First-principles data

- KIBr (space group C2/m): r²SCAN+rVV10 occupation n_3p per K atom 6.0, occupied K 3p band centre relative to the VBM -12.41 eV, occupation n_5p per I atom 5.1, occupied I 5p band centre relative to the VBM -1.62 eV, occupation n_4p per Br atom 5.7, occupied Br 4p band centre relative to the VBM -1.42 eV
- BaH₂I (space group Fmmm): r²SCAN+rVV10 absolute value of eQV_zz/h at the iodine nucleus 85.2 MHz, highest-frequency I NQR line 25.4 MHz
- MnPd₁₂Bi₃ (space group P4/mmm): r²SCAN highest spin moment in any atom-centred sphere 4.28 Bohr magnetons
- C14H14Cl2CuN2O2 (space group P-1): r²SCAN+rVV10 second-order elastic constant C24 0.8 GPa, second-order elastic constant C25 -0.6 GPa, second-order elastic constant C26 0.7 GPa, second-order elastic constant C34 -3.6 GPa, second-order elastic constant C35 -0.3 GPa, second-order elastic constant C36 -0.3 GPa
- Cs₃CaGe₂Cl₉ (space group P3̄m1): r²SCAN+rVV10 mean atoms-in-molecules (AIM) charge on Cs 0.88 e, mean atoms-in-molecules (AIM) charge on Ca 1.57 e, mean atoms-in-molecules (AIM) charge on Ge 1.20 e, mean atoms-in-molecules (AIM) charge on Cl -0.74 e
- MnRh₁₄Ir (space group P4/mmm): r²SCAN highest spin moment in any atom-centred sphere 3.79 Bohr magnetons
- SrYGa₃ (space group Cmcm): r²SCAN ε″ (interband, 0.5 eV) 27, ε″ (interband, 0.75 eV) 26, ε″ (interband, 1 eV) 25, ε″ (interband, 1.25 eV) 22, ε″ (interband, 1.5 eV) 20, ε″ (interband, 2 eV) 15
- Pd₅Ag₂Au₅ (space group C2/m): r²SCAN reflectance at a wavelength of 450 nm 51 %, reflectance at a wavelength of 550 nm 56 %, reflectance at a wavelength of 633 nm 60 %, reflectance at a wavelength of 650 nm 61 %